First-principles data

hexagonal CrRh3 intermetallic in P6_3/mmc, (0001) face, 6.3-Å-thick slab; DFT-PBEsol; density of electronic states g(E) within roughly 0.2 eV on either side of the Fermi level: 1.572 states/eV per atom; electron spin polarization in an energy window around EF: 3.33 %; largest on-site spin moment: 0.989 Bohr magnetons
ScCo4Sn2Ge4 in I-42m, (001) surface, 12.4 Å film; DFT (LDA); density of electronic states g(E) within roughly 0.2 eV on either side of the Fermi level: 0.594 states/eV per atom
tetragonal Cu3Ge (copper germanide) in I4/mmm; mBEEF; density of electronic states g(E) within roughly 0.2 eV on either side of the Fermi level: 0.253 states/eV per atom; ⟨vF⟩: 8.822 10⁵ m/s
tetragonal WPt5Zn4 intermetallic in P4/mmm, (101) face, 8.3-Å-thick slab; HSE03; density of electronic states g(E) within roughly 0.2 eV on either side of the Fermi level: 0.335 states/eV per atom
tetragonal AuAg8 intermetallic in I4/mmm, (110) face, 12.2-Å-thick slab; DFT (LDA); density of electronic states g(E) within roughly 0.2 eV on either side of the Fermi level: 0.308 states/eV per atom
Y3Sc2 intermetallic, (001) slab, thickness ≈ 8 Å, indexed as {11-21} in the underlying hexagonal cell; HSE12s; density of electronic states g(E) within roughly 0.2 eV on either side of the Fermi level: 1.516 states/eV per atom
GdGa2 in P6/mmm, (11-20) surface, 6.3 Å film; DFT-r2SCAN; density of electronic states g(E) within roughly 0.2 eV on either side of the Fermi level: 0.763 states/eV per atom; electron spin polarization in an energy window around EF: 12.70 %; largest on-site spin moment: 6.926 Bohr magnetons
orthorhombic Mn2Pt5Zn intermetallic in Pbam, (100) face, 13.6-Å-thick slab; DFT-r2SCAN; density of electronic states g(E) within roughly 0.2 eV on either side of the Fermi level: 0.522 states/eV per atom; electron spin polarization in an energy window around EF: 0.79 %; largest on-site spin moment: 4.341 Bohr magnetons
tetragonal TaNi2Al5 intermetallic in I4/mmm; DFT-HSE06; density of electronic states g(E) within roughly 0.2 eV on either side of the Fermi level: 0.204 states/eV per atom
tetragonal ZrAgAl intermetallic in I4mm, (100) face, 10.6-Å-thick slab; optPBE-vdW; density of electronic states g(E) within roughly 0.2 eV on either side of the Fermi level: 0.767 states/eV per atom
PdNi2P (palladium nickel phosphide), (010) slab, approximately 8 Å thick, indexed in the ordered unit cell, with Rh on the outermost Pd sites; DFT-r2SCAN; density of electronic states g(E) within roughly 0.2 eV on either side of the Fermi level: 0.697 states/eV per atom
orthorhombic Ni5Ge (nickel germanide) in Cmmm, (010) face, 20.7-Å-thick slab; DFT-PBEsol; density of electronic states g(E) within roughly 0.2 eV on either side of the Fermi level: 1.240 states/eV per atom; electron spin polarization in an energy window around EF: -33.69 %; largest on-site spin moment: 0.268 Bohr magnetons
Ca2Mg3Ag in P63/mmc, (10-10) surface, 15.8 Å film; HISS; density of electronic states g(E) within roughly 0.2 eV on either side of the Fermi level: 0.583 states/eV per atom
orthorhombic Ca2Cu2Ga intermetallic in Immm, (100) face, 6.3-Å-thick slab; DFT-HSE06 (remark: doubtful); density of electronic states g(E) within roughly 0.2 eV on either side of the Fermi level: 0.426 states/eV per atom
tetragonal Mg4Y5Zn intermetallic in P4/mmm; HSE12; density of electronic states g(E) within roughly 0.2 eV on either side of the Fermi level: 0.718 states/eV per atom
Pt2Cu5Ge in Pbam, (100) surface, 10.5 Å film; DFT-r2SCAN; density of electronic states g(E) within roughly 0.2 eV on either side of the Fermi level: 0.306 states/eV per atom
tetragonal Ti2PdSi2 (titanium palladium silicide) in P4/mbm; r2SCAN+SOC; density of electronic states g(E) within roughly 0.2 eV on either side of the Fermi level: 0.484 states/eV per atom
Co2Pt, (110) film, about 7 Å thick ({100} on the underlying cubic axes); PBEsol+SOC; density of electronic states g(E) within roughly 0.2 eV on either side of the Fermi level: 1.183 states/eV per atom; largest on-site spin moment: 1.885 Bohr magnetons; maximum absolute site-resolved orbital moment m_orb: 0.115 Bohr magnetons
tetragonal Sc2ZrIn intermetallic in I4/mmm, (100) face, 8.8-Å-thick slab; DFT-r2SCAN; density of electronic states g(E) within roughly 0.2 eV on either side of the Fermi level: 1.682 states/eV per atom
tetragonal TaPdZn2 intermetallic in P4/mmm, (110) face, 4.1-Å-thick slab; r2SCAN+SOC (remark: doubtful: the k-mesh, or the interpolation on it, may be too coarse); density of electronic states g(E) within roughly 0.2 eV on either side of the Fermi level: 0.651 states/eV per atom
RhNi in I41/amd, (100) surface, 3.6 Å film; DFT-HSE06; density of electronic states g(E) within roughly 0.2 eV on either side of the Fermi level: 0.303 states/eV per atom; electron spin polarization in an energy window around EF: -5.41 %; largest on-site spin moment: 1.321 Bohr magnetons
trigonal Au3Ag2In4 intermetallic in P3m1, (11-20) face, 9.0-Å-thick slab; DFT-r2SCAN (remark: doubtful); density of electronic states g(E) within roughly 0.2 eV on either side of the Fermi level: 0.418 states/eV per atom
YNbSi in I4/mmm, (100) surface, 7.9 Å film; BEEF-vdW; density of electronic states g(E) within roughly 0.2 eV on either side of the Fermi level: 1.201 states/eV per atom
monoclinic Au2Ag8In intermetallic in C2/m, (001) face, 12.5-Å-thick slab; DFT-r2SCAN; density of electronic states g(E) within roughly 0.2 eV on either side of the Fermi level: 0.268 states/eV per atom